Simulation summary

When the (100) surface of HfNiGe (space group Pnma) (6.4 Å film) is calculated with r²SCAN, the mean density of states in a window of roughly ±0.2 eV centred on E_F is 0.536 states/eV per atom.
We ran HSE on the point defect Ge(Ga) (12-fold site) in Co1 Ga5 Sr1 (space group P4/mmm, #123) (site fraction 1/20) and found that its energy of substitution is 0.0 eV.